DFT results

| crystal | space group | system | theory | lowest zone-center optical phonon frequency (negative if imaginary) [cm^-1] | mean clamped-ion dielectric constant | static refractive index n(0) averaged over directions |
|---|---|---|---|---|---|---|
| cubic cadmium peroxide | Pa-3 | -1.2% biaxial strain parallel to (110) | DFT (r2SCAN) | 78.67 | 3.891 | 1.973 |